| formula | system | theory | remark | result |
|---|---|---|---|---|
| tetragonal rutile SnO<sub>2</sub> | substitutional N on the O site | DFT (r2SCAN) | this charge state isn't settled | Bader charge of the N atom (defect charge +5) 0.47 e |
| Si<sub>2</sub>Cl<sub>6</sub>(ads) on freestanding ML-WSe<sub>2</sub> | coverage 0.66 per nm², intact | r²SCAN+rVV10 | - | net Bader charge on the adsorbate -0.02 e; vacuum level shift on adsorption -0.06 eV |